{"compound": "host-atom diffusion in bulk Ir", "method": "r2SCAN", "remark": "this method missed its lab check", "migration barrier of the Ir vacancy [eV]": 2.66, "migration barrier of the Ir self-interstitial [eV]": 0.09}